Computed values

RPBE//r²SCAN+rVV10 run on amorphous InGaZnO4 with 6.9 OH groups per square nanometer, reaction O-Sn(OMe)3* + H2O → O-Sn(OH)(OMe)2* + MeOH (co-reactant's ligand exchange; following O-H* + Sn(OMe)4 → O-Sn(OMe)3* + MeOH; the grafted Sn is bonded to one O and one OH of the surface), 1.16 nm² cell (remark: not checked against measurements; one patch of a glass that a learned potential made) finished: ΔE_ads before reaction (negative if bound) = -0.27 eV, E_rxn (separated products vs. separated reactants) = -0.16 eV, energy of the separated products relative to the separated reactants, at the best site found = -0.08 eV, product-complex energy relative to the separated reactants (products adsorbed, not yet desorbed) = -0.28 eV, desorption energy of the volatile product = 0.12 eV
rev-vdW-DF2 run on the reaction HF* → F* + H* on Mo/N-terminated β-Mo2N(001) (remark: not checked against measurements) finished: ΔE of reaction with adsorbates at infinite separation = -1.42 eV
rev-vdW-DF2 run on dissociation of adsorbed CH3CH2CH into adsorbed CH3CH2C and H on the Al/Sc-terminated Al3Sc(111) surface (remark: this method missed its lab check) finished: E_TS − E_IS, with the adsorbed reactant as initial state = 1.29 eV
scalar-relativistic r²SCAN run on isolated neutral Ti–Tl atom pair, lowest electronic state found, the interaction energy over the bare nuclei's repulsion (remark: not checked against measurements) finished: screening function at an interatomic distance of 0.7 Å = 0.0206, screening function at an interatomic distance of 0.8 Å = 0.0141, screening function at an interatomic distance of 0.9 Å = 0.00984